Simulation summary

## ordered Ge0.5Si0.5O2 (space group P-42_1m), neutral vacant silicon site, 24 atoms per supercell
LDA results
remark: doubtful: the moment doesn't fit the electron count, so bands are partly filled on this k-mesh
total spin moment per cell: 3.088 μB
largest single-site spin moment (m_max): 0.461 μB

## ordered KO3Br0.5Cl0.5 (space group R3m), neutral vacant chlorine site, 70-atom supercell, referenced to the pure elements
r²SCAN+rVV10 results
remark: doubtful: it includes the strain energy of another functional's geometry
formation energy E_f: 1.87 eV

## (10-10)-oriented Zr3CN2 surface (space group P-3m1), thickness t = 11.3 Å
PET-MAD-S 1.6 (machine-learned potential) results
surface formation energy: 2.89 J/m^2

## (110)-oriented rocksalt zirconium nitride surface (space group Fm-3m), thickness t = 6.4 Å
LDA results
density of states within about 0.2 eV of the Fermi energy: 0.454 states/eV per atom

## In3Ga3Sb5P (space group P31m)
PBE results
remark: doubtful: it includes the strain energy of another functional's geometry
energy of mixing ΔE_mix (reference states: InGaSb2 and InGaP2, both in space group P3m1): -2.102 meV per atom

## Si2CGe (space group P3m1)
PET-OMAD-S (machine-learned potential) results
atomic volume: 15.0 Å³ per atom

## ordered Hf0.4Zr0.6S2, arsenic-for-sulfur substitution (site 1 of 5) in a sheet, x_As = 10%
r²SCAN+D3(BJ) results
E_vac − EF: 6.35 eV

## YGaAlN3 (space group Cc)
PBE results
theoretical largest energy gap near the Fermi level: 2.423 eV
theoretical E_LUMO − E_HOMO: 2.423 eV